First-principles data

With DFT (r2SCAN), we obtain for Ga2In3Y2 (No. 65) a R at λ = 450 nm of 60 %, a R at λ = 550 nm of 62 %, a R at λ = 633 nm of 66 % and a R at λ = 650 nm of 66 %.
Calculations on BiAu2Sb3 (No. 148) with r2SCAN+rVV10 yield a R at λ = 450 nm of 65 %, a R at λ = 550 nm of 64 %, a R at λ = 633 nm of 65 % and a R at λ = 650 nm of 65 %.
With DFT (r2SCAN), we obtain for Zn2RhY (No. 63) a R at λ = 450 nm of 53 %, a R at λ = 550 nm of 57 %, a R at λ = 633 nm of 64 % and a R at λ = 650 nm of 65 %.
Calculations on ZnNiPr (No. 189) with DFT (r2SCAN) yield a R at λ = 450 nm of 57 %, a R at λ = 550 nm of 60 %, a R at λ = 633 nm of 53 % and a R at λ = 650 nm of 53 %.
Calculations on La8AgIn2 (Immm) with DFT (r2SCAN) yield a R at λ = 450 nm of 61 %, a R at λ = 550 nm of 63 %, a R at λ = 633 nm of 64 % and a R at λ = 650 nm of 65 %.
With DFT (r2SCAN), we obtain for Ga6Sc2Ca (No. 71) a R at λ = 450 nm of 58 %, a R at λ = 550 nm of 56 %, a R at λ = 633 nm of 53 % and a R at λ = 650 nm of 52 %.
With DFT (r2SCAN), we obtain for Rh2LaB2 (No. 139) a R at λ = 450 nm of 42 %, a R at λ = 550 nm of 43 %, a R at λ = 633 nm of 48 % and a R at λ = 650 nm of 50 %.
With DFT (r2SCAN), we obtain for PtRuLaGe2 (No. 129) a R at λ = 450 nm of 46 %, a R at λ = 550 nm of 49 %, a R at λ = 633 nm of 53 % and a R at λ = 650 nm of 52 %.
With DFT (r2SCAN), we obtain for CaCo2C2 (I4/mmm) a R at λ = 450 nm of 44 %, a R at λ = 550 nm of 50 %, a R at λ = 633 nm of 49 % and a R at λ = 650 nm of 49 %.
Calculations on ordered LaGe0.5Si1.5 (No. 44) with DFT (r2SCAN) yield a R at λ = 450 nm of 46 %, a R at λ = 550 nm of 52 %, a R at λ = 633 nm of 56 % and a R at λ = 650 nm of 57 %.
Calculations on Rh5FeSc2B2 (No. 127) with DFT (r2SCAN) yield a R at λ = 450 nm of 49 %, a R at λ = 550 nm of 55 %, a R at λ = 633 nm of 54 % and a R at λ = 650 nm of 55 %.
With r2SCAN+rVV10, we obtain for BiSn2SrBa (No. 44) a R at λ = 450 nm of 39 %, a R at λ = 550 nm of 42 %, a R at λ = 633 nm of 41 % and a R at λ = 650 nm of 41 %.
Calculations on ordered Ta2.5Nb0.5W2 (No. 123) with DFT (r2SCAN) yield a R at λ = 450 nm of 48 %, a R at λ = 550 nm of 48 %, a R at λ = 633 nm of 54 % and a R at λ = 650 nm of 56 %.
Calculations on Sc3Rh2Al (P4/mmm) with DFT (r2SCAN) yield a R at λ = 450 nm of 43 %, a R at λ = 550 nm of 48 %, a R at λ = 633 nm of 53 % and a R at λ = 650 nm of 54 %.
With DFT (r2SCAN), we obtain for AgCuLa4 (No. 123) a R at λ = 450 nm of 57 %, a R at λ = 550 nm of 60 %, a R at λ = 633 nm of 63 % and a R at λ = 650 nm of 63 %.
With DFT (r2SCAN), we obtain for LaYPt2Ge4 (Immm) a R at λ = 450 nm of 47 %, a R at λ = 550 nm of 47 %, a R at λ = 633 nm of 48 % and a R at λ = 650 nm of 49 %.
With DFT (r2SCAN), we obtain for AlAu3Cu2 (No. 65) a R at λ = 450 nm of 50 %, a R at λ = 550 nm of 64 %, a R at λ = 633 nm of 82 % and a R at λ = 650 nm of 84 %.
Calculations on Ca2BaGe4 (No. 71) with DFT (r2SCAN) yield a R at λ = 450 nm of 43 %, a R at λ = 550 nm of 38 %, a R at λ = 633 nm of 36 % and a R at λ = 650 nm of 34 %.
Calculations on AgIrMg2 (No. 225) with DFT (r2SCAN) yield a R at λ = 450 nm of 54 %, a R at λ = 550 nm of 65 %, a R at λ = 633 nm of 70 % and a R at λ = 650 nm of 69 %.
Calculations on PtTiSc2N (No. 123) with DFT (r2SCAN) yield a R at λ = 450 nm of 41 %, a R at λ = 550 nm of 47 %, a R at λ = 633 nm of 43 % and a R at λ = 650 nm of 42 %.
With DFT (r2SCAN), we obtain for Zn8IrMg3 (No. 160) a R at λ = 450 nm of 63 %, a R at λ = 550 nm of 66 %, a R at λ = 633 nm of 65 % and a R at λ = 650 nm of 65 %.
With DFT (r2SCAN), we obtain for SnAl3RuNi4La6 (No. 187) a R at λ = 450 nm of 53 %, a R at λ = 550 nm of 51 %, a R at λ = 633 nm of 55 % and a R at λ = 650 nm of 56 %.
With DFT (r2SCAN), we obtain for Zr2GeN (No. 194) a R at λ = 450 nm of 54 %, a R at λ = 550 nm of 53 %, a R at λ = 633 nm of 51 % and a R at λ = 650 nm of 52 %.
Calculations on Sb2Te3 (Fdd2) with r2SCAN+rVV10 yield a R at λ = 450 nm of 66 %, a R at λ = 550 nm of 66 %, a R at λ = 633 nm of 64 % and a R at λ = 650 nm of 64 %.
Calculations on Y3S4 (No. 12) with DFT (r2SCAN) yield a R at λ = 450 nm of 14 %, a R at λ = 550 nm of 9 %, a R at λ = 633 nm of 8 % and a R at λ = 650 nm of 7 %.
Calculations on ScCuAl5 (P4/mmm) with DFT (r2SCAN) yield a R at λ = 450 nm of 57 %, a R at λ = 550 nm of 58 %, a R at λ = 633 nm of 56 % and a R at λ = 650 nm of 54 %.
With DFT (r2SCAN), we obtain for PdSn5As4 (I4/mmm) a R at λ = 450 nm of 76 %, a R at λ = 550 nm of 73 %, a R at λ = 633 nm of 72 % and a R at λ = 650 nm of 73 %.
With DFT (r2SCAN), we obtain for Zn2PdZr (No. 11) a R at λ = 450 nm of 54 %, a R at λ = 550 nm of 57 %, a R at λ = 633 nm of 53 % and a R at λ = 650 nm of 53 %.
With DFT (r2SCAN), we obtain for PtZr2Si2 (No. 12) a R at λ = 450 nm of 45 %, a R at λ = 550 nm of 50 %, a R at λ = 633 nm of 51 % and a R at λ = 650 nm of 51 %.
Calculations on LiNi4Al3 (P4/mmm) with DFT (r2SCAN) yield a R at λ = 450 nm of 44 %, a R at λ = 550 nm of 46 %, a R at λ = 633 nm of 56 % and a R at λ = 650 nm of 57 %.
Calculations on Pt7YP2 (No. 139) with DFT (r2SCAN) yield a R at λ = 450 nm of 53 %, a R at λ = 550 nm of 53 %, a R at λ = 633 nm of 53 % and a R at λ = 650 nm of 53 %.
Calculations on Ga8Ni3Ba3 (No. 71) with DFT (r2SCAN) yield a R at λ = 450 nm of 47 %, a R at λ = 550 nm of 52 %, a R at λ = 633 nm of 55 % and a R at λ = 650 nm of 55 %.